Computed values

Within r2SCAN+rVV10, GdSb17As6S36 (Pm, #6) is found to have a volume of 23.9 Å^3/atom. Within r2SCAN+U, the (111) surface of TiO2-II (Pbcn) (on: cation) (remark: with the H2O split) is found to have a H2O adsorption energy (ΔE_ads) at a cationic metal or metalloid center of -1.53 eV and a relative energy of adsorption ΔE_ad(H2O) − ΔE_ad(NH3) at a surface metal or metalloid ion of -0.11 eV. Within DFT (r2SCAN), Lu12Zr11PO41N (P1, #1) is found to have a magnetic moment per atom of 0.00 μB/atom. Within DFT (r2SCAN), Li2ZnC6As (P-6m2, #187) is found to have a volume of 11.9 Å^3/atom. K2Au2TiTe4 (P4_2/mcm, #132) was studied in r2SCAN+rVV10, where its K_0 equals 28 GPa. Within DFT (r2SCAN), Mn2FeGa2Al (Cmmm, #65) is found to have a D_calc of 6.76 g cm⁻³, an energy relative to competing phases of 2 meV per atom, a cohesive energy of the solid of 3.64 eV per atom and a density of states at the Fermi level of 0.47 per eV per atom. Within DFT (r2SCAN), PbO2 (P2/m) is found to have a K_0 of 56 GPa. In experiments on PbO2 (rutile type, P42/mnm), the bulk modulus is 175 GPa. Within DFT (r2SCAN), CaY2Zr2C3 (P6_3/mmc, #194) is found to have a surface energy for the energetically favored orientation and termination of 0.89 J/m2 and a work function of the most stable termination of the lowest-energy surface of 3.55 eV. A neutral oxygen monovacancy (V_O) in Tl2Ag5O6 (P-31m, #162) was studied in r2SCAN with the RPA's correction, where its O vacancy formation energy with RPA correction equals 0.59 eV. Within DFT (r2SCAN), Cr2VO5 (110) (Cmcm, #63) is found to have a γ_surf of 1.04 J/m2. Within DFT (r2SCAN), Mo2B9P13 (0001) (R3m, #160) (remark: may be polar) is found to have a γ_surf of 1.82 J/m2. Within DFT (r2SCAN), K7Sc2In7O16 (R3m, #160) is found to have a D_calc of 5.07 g cm⁻³, an energy relative to competing phases of 62 meV per atom and a cohesive energy of the solid of 4.41 eV per atom.